{"formula": "cubic C", "sg": "Fd-3m, cubic", "case": "Te_C at the ISF on the (111) plane, 0 charge state, referenced to the corresponding site in the bulk", "xc": "r²SCAN (VASP)", "remark": "not checked against measurements; a lower structure may be missing", "segregation energy in a hexagonally stacked layer 0.3 Å from the fault centre [eV]": -1.119, "segregation energy in a hexagonally stacked layer 1.8 Å from the fault centre [eV]": -0.373, "E_site at d = 2.3 Å from the fault center (cubic layer) [eV]": -0.774, "E_site at d = 3.9 Å from the fault center (cubic layer) [eV]": 0.321, "E_site at d = 10.1 Å from the fault center (cubic layer) [eV]": 0.003}
{"formula": "cubic BAs", "sg": "F-43m, cubic", "case": "C solute atom at an B lattice site, coherent TB on (111),, rotational twin, q = +1, referenced to the corresponding bulk site on the polar fault's low-energy side", "xc": "HSE06 on r²SCAN geometries (VASP)", "remark": "not checked against measurements; uncertain by about 0.005 eV from the potential step across the fault", "segregation energy E_seg (negative if favourable) in locally hexagonal stacking, 1.1 Å from the fault centre on the anion-face side [eV]": 0.013, "segregation energy in a cubic-stacked layer 1.7 Å from the fault centre towards the cation face [eV]": 0.049}
{"formula": "cubic SiC", "sg": "F-43m, cubic", "case": "S_Si at the ISF on the (111) plane, 0 charge state, referenced to the corresponding site in the bulk", "xc": "PBEsol on rescaled r²SCAN geometries (VASP)", "remark": "not checked against measurements; a lower structure may be missing", "site energy ΔE in a hexagonal (h) stacking environment, 0.3 Å from the centre of the planar defect towards the cation-terminated face [eV]": 0.103, "segregation energy E_seg (negative if favourable) in locally hexagonal stacking, 2.2 Å from the fault centre on the anion-face side [eV]": 0.185, "E_site (cubic stacking, 4.7 Å from the fault midplane toward the anion face) [eV]": 0.062}
{"formula": "cubic Rh", "sg": "Fm-3m, cubic", "case": "solute element Sn at the (111)-oriented free surface, unreconstructed vicinal (332) surface, close-packed B-type steps (triangular microfacet), terrace width 12.3 Å, one Sn per 8.0 Å of step length, relative to Sn substituting for a surface Rh atom at the terrace center", "xc": "RPBE on rescaled PBEsol geometries", "remark": "not checked against measurements", "site energy E_site of an impurity substituting for a host Rh atom in the step-edge row [eV]": -0.34, "substitutional site energy at a surface-layer Rh position at the step bottom [eV]": 0.76, "relative energy of the step-bound adatom configuration (additional Rh atom taken at the bulk energy per atom) [eV]": -0.12, "energy of the terrace adatom site, with the extra Rh atom at its bulk chemical potential [eV]": 0.48}
{"formula": "cubic Al3Sc", "sg": "Pm-3m, cubic", "case": "vacant Al site at the coherent twin boundary lying on the (111) plane, reflection twin boundary, value at this site minus that at its bulk site", "xc": "PBEsol on rescaled r²SCAN geometries (VASP)", "remark": "not checked against measurements", "segregation energy at a site with 8 aluminum and 4 scandium neighbours, 0.0 Å from the fault centre [eV]": -0.137, "segregation energy at a site with 8 aluminum and 4 scandium neighbours, 2.3 Å from the fault centre [eV]": 0.036}
{"formula": "CdSe", "sg": "P63mc", "case": "interstitial He at the I2 stacking fault on (0001), charge 0, relative to its lowest site in the bulk", "xc": "PBEsol on rescaled r²SCAN geometries (VASP)", "remark": "not checked against measurements", "E_site (1.3 Å from the fault midplane toward the cation face, neighbors: 4 Cd) [eV]": 0.115}
{"formula": "W", "sg": "Im-3m", "case": "solute Mo on the (110) surface, unreconstructed, with the step along [1-11], on the vicinal (5 4 -1) surface with terraces 11.6 Å wide, one Mo per 8.2 Å of step, relative to Mo in place of a top-layer W atom in the terrace's middle", "xc": "DFT (PBEsol)", "remark": "not checked against measurements", "site energy E_site of an impurity substituting for a host W atom in the step-edge row [eV]": -0.15, "substitutional site energy at a surface-layer W position at the step bottom [eV]": 0.11, "relative energy of the step-bound adatom configuration (additional W atom taken at the bulk energy per atom) [eV]": 0.40, "energy of the terrace adatom site, with the extra W atom at its bulk chemical potential [eV]": 1.09}